First-principles data

GeS$_4$SbSc (space group I-4m2, No. 119) / DFT-PBEsol / volume: 21.3 Å³/atom
AuCu$_5$Sn$_6$ (space group P-3m1, No. 164) / PET-OMat-S (machine-learned potential) / volume: 20.1 Å³/atom
SeSn$_2$Te (space group Cm, No. 8) / DFT (r2SCAN) / volume: 30.6 Å³/atom
Co$_2$Mn$_2$N (space group Cmmm, No. 65), under uniaxial strain of +1.5% in the [100] direction / PET-OMat-S (machine-learned potential) / volume: 10.2 Å³/atom
TiPdNi2Ge4 (space group Pm) / DFT-PBE / volume: 15.6 Å³/atom
Zr2Nb3N5 (space group R-3m), at 20 GPa / MACE-MPA-0 (machine-learned potential) / volume: 10.9 Å³/atom
Mo$_2$S$_3$Se$_5$W$_2$ (space group P3m1, No. 156) / PBE+D3(BJ) / volume: 18.8 Å³/atom
Cu$_3$Ni$_3$Sn$_2$ (space group Pm, No. 6), under uniaxial strain of -2% in the [100] direction / DFT (LDA) / volume: 12.6 Å³/atom